Simulation summary

Crystal & Space group & Functional & Result \\
\hline
orthorhombic LaZrO2N & Pnma & r2SCAN & 1D u_rms(La) at 0 K 0.036 angstrom; 1D u_rms(Zr) at 0 K 0.033 angstrom; 1D u_rms(O) at 0 K 0.059 angstrom; 1D u_rms(N) at 0 K 0.060 angstrom \\
monoclinic GeSeS & P2_1/c & r²SCAN+rVV10 & 1D u_rms(Ge) at 0 K 0.045 angstrom; 1D u_rms(Se) at 0 K 0.050 angstrom; 1D u_rms(S) at 0 K 0.058 angstrom \\
hexagonal Zr5NiSb3 & P6_3/mcm & r2SCAN & 1D u_rms(Zr) at 0 K 0.036 angstrom; 1D u_rms(Ni) at 0 K 0.046 angstrom; 1D u_rms(Sb) at 0 K 0.034 angstrom \\
monoclinic Ba5B4O10F2 & C2/c & r2SCAN & 1D u_rms(Ba) at 0 K 0.039 angstrom; 1D u_rms(B) at 0 K 0.056 angstrom; 1D u_rms(O) at 0 K 0.067 angstrom; 1D u_rms(F) at 0 K 0.070 angstrom \\